When W diffusion along the coincidence interface between Ru (0001) and the Ti-terminated (111) face of TiN (matched at 16:13 surface cells, rotated by 13.9°, TiN strained by 0.3% and 0.3%) is calculated with GGA-PBEsol (remark: the same calculation in r2SCAN missed its lab check; an idealized interface), the vacancy-mediated migration barrier of substitutional W on Ru sites along [21̄1̄0], as an W–vacancy pair is 2.79 eV and the vacancy-mediated migration barrier of substitutional W on Ru sites along [011̄0], as an W–vacancy pair is 2.79 eV.